DFT results

Ca3Hg2 (P4/mbm), (100) face, d_slab = 12.6 Å by PBEsol → density of states within about 0.2 eV of the Fermi level 0.740 states/eV per atom
TaWN2 (P3m1), (11-20) face, d_slab = 6.1 Å by PBEsol → density of states within about 0.2 eV of the Fermi level 0.362 states/eV per atom
CaMoS2Cl (I-4m2), (100) face, d_slab = 3.8 Å by PBE → density of states within about 0.2 eV of the Fermi level 0.870 states/eV per atom
TaMo, (010)-oriented film, ≈14-Å-thick layer, film plane {110} in the underlying cubic frame by PBE → density of states within about 0.2 eV of the Fermi level 0.764 states/eV per atom
HfZrN2 (C2/m), (010) face, d_slab = 7.9 Å by PBE → density of states within about 0.2 eV of the Fermi level 0.586 states/eV per atom
FeCoNi2 (Pmmm), (110) face, d_slab = 4.0 Å by r2SCAN → density of states within about 0.2 eV of the Fermi level 0.813 states/eV per atom, spin polarisation near the Fermi level -58.16 %, largest spin moment on one atom 3.058 μB
Sc4COCl4 (P2/m), 2D slab, N = 2 layers by PBE+D3(BJ) → density of states within about 0.2 eV of the Fermi level 0.308 states/eV per atom
NiAl3 (C2/m), (010) surface, 5.6 Å film by PBE (remark: doubtful: the average over energy may be far from the value at the Fermi level itself, and can even change the other way) → density of states within about 0.2 eV of the Fermi level 0.585 states/eV per atom
Au (Im-3m), (110) face, d_slab = 4.6 Å by LDA → density of states within about 0.2 eV of the Fermi level 0.334 states/eV per atom
AuBi2, (111)-oriented film, approx. thickness 8 Å, Sn instead of the outermost Bi by r2SCAN+rVV10 (remark: doubtful) → density of states within about 0.2 eV of the Fermi level 0.253 states/eV per atom
Li2PdGa (F-43m), (110) surface, 8.5 Å film by PBE → density of states within about 0.2 eV of the Fermi level 0.456 states/eV per atom
TaNbC2 (P-6m2), (11-20) face, d_slab = 7.4 Å by PBEsol → density of states within about 0.2 eV of the Fermi level 0.519 states/eV per atom
TiTaAl2 (Pmmm), (110) face, d_slab = 9.3 Å by PBE → density of states within about 0.2 eV of the Fermi level 0.899 states/eV per atom
GeBiTe2 (R-3m) by BLYP → density of states within about 0.2 eV of the Fermi level 0.499 states/eV per atom, mean Fermi velocity 9.648 10⁵ m/s
TiVSi2 (Immm), (100) face, d_slab = 6.8 Å by r2SCAN → density of states within about 0.2 eV of the Fermi level 0.730 states/eV per atom
rutile-type RuO2, (001) face, d_slab = 4.6 Å by LDA → density of states within about 0.2 eV of the Fermi level 0.740 states/eV per atom